First-principles data

As hopping along Si²⁺-O-Ge(for Si⁴⁺) at a Si(001)/SiO2 interface, model A (across 6: Si-O-Si 136°) by HSE06 hybrid DFT → ΔE_f referenced to the same atom in the Si crystal 3.38 eV
a Σ3(111) grain boundary in Rh with Cl in hole 1 by r2SCAN meta-GGA → energy of segregation per defect -2.00 eV, grain boundary excess volume 2.45 angstrom
Σ9(114) Mo GB co-doped with S and C at interstitial positions 1 and 3, respectively, and another S replacing the Mo atom with the small local volume by r2SCAN (CP2K, on a learned potential's structure, mesh ang: 28, transmission mesh ang: 130) → area-specific resistance (ASR) 1.634 fΩ m²
Sb_Si at the a-Ti₀.₅₀Si₀.₅₀/Si contact (sample 11, plane 1, site 1, neighbours: 3 Ti, 3 Si) by HSE06 with spin–orbit coupling → energy change on segregation from the bulk -1.12 eV, electron SBH shift -0.034 eV
O_ads on W(110) (O₂ dose 30 L, dosing temperature 400 K) by kinetic Monte Carlo on the mean of r2SCAN and BEEF-vdW → O* coverage 0.75 ML
B moving from one O to the next past their shared Si⁴⁺ in model A of non-crystalline SiO₂ (around site 1, with Si-O-Si angles of 119° and 138°) by HSE06 (CP2K, on relaxed structures) → ΔE_f referenced to the same atom in the Si crystal 2.49 eV
Ge diffusing in amorphous SiO₂ by the O-Si⁴⁺-O pathway (model B, site 110, Si-O-Si bond angles of 144° and 135°) by HSE06 hybrid DFT → activation barrier E_a for the diffusion jump 0.14 eV
Σ3(112) grain boundary in tungsten with carbon segregated to interstitial site 1, in a 2-fold cell by r2SCAN (our DFT code, on a learned potential's structure, mesh ang: 24) → energy of segregation per defect -1.72 eV
a-Ti₀.₅₀(Si,Ge)0.50/Si₀.₅Ge₀.₅ (wide contact sample 9, dopant: C on Ge, plane 2, site 5, NN: 3 Ge, 1 Si) by a tunnelling model on HSE06 with spin–orbit coupling → log10(ρc [Ω·cm²]) -8.51
Ru (112̄3) grain boundary with interstitial S at sites 1 and 2, a vacancy at the loose site and substitutional O at the tight site by r2SCAN (our DFT code, on a learned potential's structure) → area-specific resistance (ASR) 0.91 fΩ m²
O-covered Nb(110) by r2SCAN (VASP, four layers) → E_ads(O) at 1/4 ML -4.99 eV, differential adsorption energy of oxygen on going from 1/4 to 1/2 monolayer -4.79 eV
P-for-Si substitution on the amorphous side of the Ti₀.₅₀(Si,Ge)0.50/Si₀.₅Ge₀.₅ junction (sample 17, site 3, local environment: 3 Ti, 1 Ge, 2 Si) by r2SCAN (VASP, relaxed) → energy change on segregation from the bulk -0.92 eV, electron SBH shift -0.012 eV, ΔV (doped − undoped) -2.34 Å^3